Task: estimate the r2SCAN meta-GGA result for a Ga atom (bonded to 4 O; 3.81 Å from the defect) at interstitial H (charge +1; as a hydroxyl; nearest metals Zn at 2.3 Å, Zn at 2.4 Å, Ga at 2.5 Å, Ga at 2.8 Å and In at 3.2 Å) in a-InGaZnO$_{4}$ model prepared by cooling at 270 K/ps (remark: not checked against measurements; a learned potential made the glass; without the cell's charged background, about 0.2 eV higher per unit of positive charge; with the core hole its sign may differ).
Answer: Ga 1s binding energy shift without final-state effects, relative to the Ga average in the defect-free film 0.39 eV and initial-state gallium 1s core-electron binding energy minus that of the same atom without the defect -0.12 eV